DFT results

| Crystal | Space group | Theory | Result |
|---|---|---|---|
| GeLa5Sn2 | Pbam | r2SCAN | resistivity times mean free path along worst axis 98.9 ×10⁻¹⁶ Ω m²; spin polarisation of current 28 % |
| TiZn12 | I4/mmm | r2SCAN | resistivity times mean free path along worst axis 29.2 ×10⁻¹⁶ Ω m² |
| La11Zn4Al9 | Cmmm | r2SCAN | resistivity times mean free path along worst axis 67.9 ×10⁻¹⁶ Ω m²; spin polarisation of current 2 % |
| CuPZr2 | Amm2 | r2SCAN | resistivity times mean free path along worst axis 23.8 ×10⁻¹⁶ Ω m² |
| Cu2GaY3 | P-3m1 | r2SCAN | resistivity times mean free path along worst axis 30.1 ×10⁻¹⁶ Ω m² |
| Pt2RhSr8 | C2/m | r2SCAN | resistivity times mean free path along worst axis 54.9 ×10⁻¹⁶ Ω m² |
| AgCa4Ga3 | Pmm2 | r2SCAN | resistivity times mean free path along worst axis 78.1 ×10⁻¹⁶ Ω m² |
| C2PSSc4 | P-6m2 | r2SCAN | resistivity times mean free path along worst axis 934 ×10⁻¹⁶ Ω m² |
| ordered CaGa0.75Al0.25 | Pmm2 | r2SCAN | resistivity times mean free path along worst axis 47.3 ×10⁻¹⁶ Ω m² |
| Cu2Ga3NiScZr2 | Amm2 | r2SCAN | resistivity times mean free path along worst axis 32.0 ×10⁻¹⁶ Ω m² |
| SrPd2Ge2 | P4/nmm | r2SCAN | resistivity times mean free path along worst axis 37.3 ×10⁻¹⁶ Ω m² |
| C2Cr4GeZn | P-6m2 | r2SCAN | resistivity times mean free path along worst axis 79.5 ×10⁻¹⁶ Ω m²; spin polarisation of current 14 % |
| As4Ni3PdTiZr2 | Pm | r2SCAN | resistivity times mean free path along worst axis 211 ×10⁻¹⁶ Ω m² |
| AgCuLa4 | P4/mmm | r2SCAN | resistivity times mean free path along worst axis 32.4 ×10⁻¹⁶ Ω m²; spin polarisation of current -9 % |
| Ga3Ir2RuZr3 | P-62m | r2SCAN | resistivity times mean free path along worst axis 34.9 ×10⁻¹⁶ Ω m² |
| NiO4RhZn | Imma | r2SCAN+U | resistivity times mean free path along worst axis 42.4 ×10⁻¹⁶ Ω m²; spin polarisation of current 100 % |
| IrNiTe4 | P2/m | r2SCAN+rVV10 | resistivity times mean free path along worst axis 40.8 ×10⁻¹⁶ Ω m² |
| GePd2Sr5 | I4/mcm | r2SCAN | resistivity times mean free path along worst axis 40.9 ×10⁻¹⁶ Ω m²; spin polarisation of current -10 % |
| BGeNb4 | P4/mcc | r2SCAN | resistivity times mean free path along worst axis 21.2 ×10⁻¹⁶ Ω m² |
| Pt5Ru | P4/mmm | r2SCAN | resistivity times mean free path along worst axis 8.28 ×10⁻¹⁶ Ω m² |
| IrTa3Zr2 | P63/mmc | r2SCAN | resistivity times mean free path along worst axis 19.4 ×10⁻¹⁶ Ω m² |
| Hf5ScZn6 | Immm | r2SCAN | resistivity times mean free path along worst axis 26.2 ×10⁻¹⁶ Ω m² |
| AlCu4La2Zn3 | P-4m2 | r2SCAN | resistivity times mean free path along worst axis 26.3 ×10⁻¹⁶ Ω m² |
| Ho5Tl3 | I4/mcm | r2SCAN | resistivity times mean free path along worst axis 82.2 ×10⁻¹⁶ Ω m² |